| Formula | System | Theory | Remark | Result |
|---|---|---|---|---|
| O-site N dopant in amorphous InGaZnO (In/Ga/Zn = 2/2/1) | charge -1, as a nitride ion, with N bonded to Ga at 1.88 Å, Ga at 1.95 Å, Ga at 1.96 Å, In at 2.21 Å | r2SCAN | a learned potential made the glass | highest harmonic frequency from a partial Hessian of the defect atoms only 769 cm-1; Bader charge q_Bader of that N -1.64 e |
| N on O's site in amorphous In-Ga-Zn oxide (In:Ga:Zn = 3:1:1) | charge -1, as a nitride ion, with N bonded to Ga at 1.84 Å, Ga at 1.85 Å, In at 2.14 Å | r2SCAN | a learned potential made the glass; in a larger cell the conduction band may take its electrons | highest harmonic frequency from a partial Hessian of the defect atoms only 748 cm-1; Bader charge q_Bader of that N -1.56 e |
| a-InGaZnO4:Cl_i | charge -1, as a chloride ion, with Cl bonded to Zn at 2.30 Å, Zn at 2.51 Å, Zn at 2.68 Å | r2SCAN | a learned potential made the glass | highest harmonic frequency from a partial Hessian of the defect atoms only 302 cm-1; Bader charge q_Bader of that Cl -0.68 e |
| O-site F dopant in amorphous InGaZnO (In/Ga/Zn = 1/3/2) | charge +1, as a fluoride ion, with F bonded to Ga at 1.93 Å, In at 2.19 Å | r2SCAN | a learned potential made the glass | highest harmonic frequency from a partial Hessian of the defect atoms only 405 cm-1; Bader charge q_Bader of that F -0.79 e |